Simulation summary

When a Cl atom (bonded to In, and to Al of the surface; one of 3 alike) of intact adsorbed InCl3 on clean α-Al₂O₃(0001) (at a coverage of 0.73/nm²) is calculated with r²SCAN ΔSCF on r²SCAN+rVV10 geometries (remark: its lab check passed, but had no case like this), the Cl 2p3/2 core ionization energy (relative to the vacuum level of the surface with no adsorbate, calibrated using one experimental peak) is 205.25 eV.

When the reaction Sc* + CH3OH(g) → Sc(OCH3)* + H* (on O) at a top Sc atom (originally bonded to 5 O) on clean Sc₂O₃(111), bixbyite (D5_3) structure (simulation cell with a 1.67 nm² cross-section parallel to the surface) is calculated with RPBE//r²SCAN+rVV10 (remark: not checked against measurements), the reaction energy ΔE for taking up the ligand is -1.15 eV.

We ran r²SCAN on HSE06 geometries on F on N's site next to Fe on Ga's site in wurtzite GaN (P63mc) (charge +1, spin 2, about Cs symmetry, nucleus: F with 3 Ga at 2.09 to 2.14 Å, part of the defect, 2.68 Å from the atom with the most spin) and found that its N↑ − N↓ in the atom's Voronoi cell is -0.004 electrons.

When the aqueous cleavage of the Si-O bond of Si(OSiH3)(OH)2-OSiH3 (a cluster model of SiO2) by HF2⁻ (6 further explicit waters, etchant at 1 mol/L, associative path) is calculated with ωB97M-V/SMD//B3LYP-D4 (remark: this method missed its lab check), the reactant-complex free energy at 25 °C, referenced to the free reactants is 23.9 kJ mol⁻¹, the Gibbs free energy of the first transition state (Si-F bond formation) relative to the separated reactants at 25 °C is 43.6 kJ mol⁻¹, the free energy of intermediate 1 (adduct) at 25 °C with respect to the separated reactants is 36.0 kJ mol⁻¹, the G_rel of intermediate 2 (adduct, 25 °C, reference: reactants at infinite separation) is 36.6 kJ mol⁻¹, the ΔG‡ for Si-O bond cleavage via TS3 measured from the separated reactants at 25 °C is 37.0 kJ mol⁻¹ and the product-complex free energy at 25 °C, referenced to the free reactants is 23.5 kJ mol⁻¹.